1. amorphous In-Ga-Zn-O (In:Ga:Zn = 1:1:2), O atom (bonded to 2 In and 2 Zn; to 2 In and 1 Zn without the defect; 3.15 Å from the defect) at an O vacancy with one H 4.3 Å away (charge -1; as H on metal; the missing O was bonded to 2 In and 2 Zn; the metals nearest to the vacant site are In at 1.7 Å, Zn at 1.9 Å, Zn at 2.0 Å, Zn at 2.6 Å and Zn at 3.3 Å): r2SCAN meta-GGA (remark: not checked against measurements; a learned potential made the glass; it may ionize in a larger cell; metals trap two of the electrons, and in HSE06 such forms are almost never as stable as charge +1; includes a lasting rearrangement of the glass; without the cell's charged background, about 0.2 eV higher per unit of positive charge; with the core hole its sign may differ) initial-state O 1s binding-energy shift (relative to its element's mean in the defect-free film) -0.10 eV, initial-state O 1s binding-energy shift (relative to the same atom without the defect) 0.52 eV
2. otherwise clean GaP(001)(2×4) terminated by heterodimers, reaction H2(g) + Cl* → H* + HCl(g) (exchange with a surface group; the molecule's H atom bonds to the surface group's Cl atom, and the rest of the molecule stays on the surface) at a surface Ga atom, a neighbouring P bears H, 2.36 nm² cell: RPBE//r2SCAN+rVV10 (remark: not checked against measurements) adsorption energy before reaction (negative if bound) 0.01 eV, reaction energy (from the separated reactants to the separated products) 0.96 eV, reaction energy (from the separated reactants to the adsorbed products, before desorption) 0.92 eV, desorption energy of the gaseous product 0.05 eV
3. OH-terminated anatase TiO₂(001) (4.7 terminal OH nm⁻²), C atom (bonded to H, 2 C and Hf; one of 5 alike) of intact adsorbed HfCp(NMe2)3, coverage 0.78 per nm²: PBEsol ΔSCF on r2SCAN+rVV10 geometries (remark: not checked against measurements; the real surface's full reconstruction is left out; at best metastable, as a reacted form is lower) core-level C 1s binding-energy shift (relative to C bonded to H, 2 C and Hf in gaseous HfCp(NMe2)3) 0.24 eV
4. clean CoSi₂(111) with the surface stacking sequence Si/Co/Si, Al atom (bonded to C and 2 Cl, and to Co of the surface) of intact adsorbed AlMeCl2, coverage 0.91 per nm²: r2SCAN+rVV10 (remark: at best metastable, as a reacted form is lower) bond length Al-C 1.94 Å, bond length Al-Cl 2.33 Å, bond length Al-Co (to the surface) 2.40 Å, height above the adsorbate-free surface's top heavy atom 1.8 Å
5. electron-attachment-induced fragmentation of vapor-phase TaCl₅(PH₃) into TaCl₄(PH₃)⁻ and neutral Cl: CCSD(T)//ωB97X-D3(BJ) (remark: not checked against measurements) thermochemical threshold energy at 0 K 1.71 eV
6. cubic MgO [Fm-3m], Zr_{Mg} center, charge +1, spin 1/2, about D4h symmetry, nucleus: O with 6 Mg at 2.07 to 2.11 Å, 4.71 Å from the atom with the most spin, mean of 8 alike: r2SCAN on HSE06 geometries quadrupole coupling eQVzz/h of ¹⁷O 0.16 MHz, net spin on the atom (in its Voronoi cell) 0.001 electrons
7. N(CH₃)₂* → CH₃NCH₂* + H* on Al-terminated θ-CuAl₂(001) with 13.7 O/nm² preadsorbed, 1.46 nm² cell: harmonic transition-state theory on RPBE//rev-vdW-DF2 (remark: the surface itself rearranges; the layer rearranges into a lower form than its reference; the layer has a lower arrangement that the search missed; the barrier may be too high, as the path starts above the reactants' lowest state; counts from the reactant's rearranged layer; the top may be too high, as its layer is in a higher form than the reactant's; may include a further rebuilding of the surface) log10 of the forward rate constant in s⁻¹ (200 °C) -9.3, log10 of the forward rate constant in s⁻¹ (300 °C) -5.3, log10 of the forward rate constant in s⁻¹ (400 °C) -2.5
8. α-cristobalite SiO₂(101) surface with 4.9 single silanol groups/nm², reaction O-SiHCl2* + H2 → O-SiH2Cl* + HCl (co-reactant's ligand exchange; following O-H* + SiHCl3 → O-SiHCl2* + HCl; the grafted Si is bonded to one O of the surface), 1.63 nm² cell: RPBE//r2SCAN+rVV10 (remark: r2SCAN+rVV10 missed its lab check on barriers) activation barrier (from the adsorbed state) 2.14 eV, transition-state energy (relative to the separated reactants) 2.16 eV, reverse barrier (from the adsorbed products) 1.19 eV
9. Zn₂SiO₄ in non-crystalline form, reaction Zn-O + HCl → Zn-Cl + H-O of one molecule with one Zn-O bond, mean over 3 typical bonds: r2SCAN+rVV10 (remark: this method missed its lab check on reaction energies; a learned potential made the glass; the search is unsure in glasses with a metal; many such bonds gave no path; at some sites the attacked bond doesn't fully break; at some sites it includes a lasting rearrangement of the glass) reaction energy (from the free gas and the empty glass, negative if favourable) 0.31 eV
10. amorphous In-Ga-Zn oxide (In:Ga:Zn = 2:1:2), H that isn't a hydroxyl's at an O vacancy holding one H (charge 0; with one electron trapped on metals): HSE06 on r2SCAN geometries (remark: not checked against measurements; a learned potential made the glass; such forms are almost never the stable ones; some sites may ionize in a larger cell; some sites have a separate and much higher structure than the next lower charge's) isotropic ¹H hyperfine coupling (mean over 12 sites) 45 MHz, isotropic ¹H hyperfine coupling (lowest of 12 sites) -2.0 MHz, isotropic ¹H hyperfine coupling (highest of 12 sites) 101 MHz, scatter (1σ) of the isotropic ¹H hyperfine coupling (over 12 sites) 36 MHz
11. orthorhombic HfO₂ [Pca2₁], Ta_{Hf}–Hᵢ complex, charge -3, spin 1/2, about C1 symmetry, nucleus: O with 3 Hf at 2.04 to 2.61 Å and 1 Ta at 2.11 Å, 2.11 Å from the atom with the most spin: PBEsol on HSE06 geometries (remark: the electron may be partly the host's own) isotropic ¹⁷O hyperfine coupling a 0.22 MHz, axial ¹⁷O hyperfine coupling b (A∥ = a + 2b) -4.71 MHz, net spin on the atom (in its Voronoi cell) 0.042 electrons
12. the reaction NH3* → NH2* + H* on Ru(0001) precovered with 3.1 Me-amd per nm², 1.59 nm² cell, Me-amd: N,N'-dimethylacetamidinate: optB88-vdW//rev-vdW-DF2 (remark: not checked against measurements) reaction energy (each species adsorbed separately) -0.47 eV
13. cubic C [Fd-3m], Zn_{C} center, charge +1, spin 3/2, about Td symmetry, nucleus: C with 4 C at 1.53 to 1.54 Å, 2.33 Å from the atom with the most spin, mean of 12 alike: r2SCAN on HSE06 geometries (remark: in a test radical the isotropic part was over 25% off the all-electron value) isotropic ¹³C hyperfine coupling a 8.75 MHz, axial ¹³C hyperfine coupling b (A∥ = a + 2b) 1.95 MHz
14. Si- and Sn-codoped o-HfO₂ (Pca2₁), Si at 6.25% and Sn at 6.25% of the cation sublattice, stress-free, one quasi-random Hf28Si2Sn2O64 cell, single domain, axis 1 the long one and 3 along the polarization as counted from fluorite: r2SCAN+rVV10 (remark: not checked against measurements; the polar phase is strongly distorted; uncertain, as one strain is very soft) piezoelectric constant d33 -8.8 pm/V, piezoelectric constant d31 -16.2 pm/V, piezoelectric constant d32 3.1 pm/V, piezoelectric constant d15 -21.2 pm/V, piezoelectric constant d24 9.4 pm/V
15. Cl solute at the 52.2° asymmetric Σ75 (3 -4 0)/(2 -11 10) boundary in NiAl (CsCl structure), lowest arrangement found, 3.25 solute atoms per nm²: GGA-PBEsol (remark: not checked against measurements; the solute changed the boundary's structure; counted from an added atom in the bulk, though it's lower there on a host's site; a lower structure may exist) segregation energy from an interstitial site in bulk NiAl (negative if bound) (mean per solute atom) -5.17 eV
16. initially bare α-Al2O3(1-102), after replacing 12.3 O per nm² by S, 1.22 nm² cell: r2SCAN+rVV10 (remark: a rebuilt layer, which a real surface needn't reach) mean Bader charge (added S bonded to 3 Al) -1.58 e, mean S-Al bond length (added S bonded to 3 Al) 2.329 Å